a mean-field microkinetic model on RPBE//rev-vdW-DF2 (worse than guessing on published processes) predicts that Rh(111) surface under thermal ALD of Rh with [RhCl(CO)2]2 and H2O2 supplied in turn (doses: 10 Pa for 2 s then 100 Pa for 10 s, with 5 s purges) (remark: this model missed its lab check; the model has no sink for the precursor's carbon, so any that stays limits growth; no growth of Rh; that may be false, as this functional puts deposition too far uphill) has a net Rh gain per ALD cycle at a substrate temperature of 100 °C of 0.0054 atoms/nm².
a mean-field microkinetic model on rev-vdW-DF2 (worse than guessing on published processes) gives thermal ALD of RhSi on Si-terminated MnP-type RhSi(011) (axes b < a < c) from [RhCl(CO)2]2, then SiCl4, then H2 (doses: 10 Pa for 2 s then 100 Pa for 10 s then 100 Pa for 10 s, with 5 s purges) (remark: this model missed its lab check; growth from the precursor alone may be false; the model has no sink for the precursor's carbon, so any that stays limits growth; saturation is unsure, as dense layers rebuild the surface; self-limited growth, off the film's composition) a net Rh gain per ALD cycle at a substrate temperature of 200 °C of 2.8 atoms/nm², a net Si gain per ALD cycle at a substrate temperature of 200 °C of 0.00 atoms/nm², a net Rh gain per ALD cycle at a substrate temperature of 300 °C of 8.7 atoms/nm² and a net Si gain per ALD cycle at a substrate temperature of 300 °C of 0.00 atoms/nm².